[r²SCAN] CuTiF6 (copper(II) hexafluorotitanate) in No. 123: largest atomic moment = 0.76 μB, magnetisation = 0.00 T, size of the spin polarisation at Fermi level = 0.0 %, lead of parallel spins over the best other order = -88 meV per magnetic atom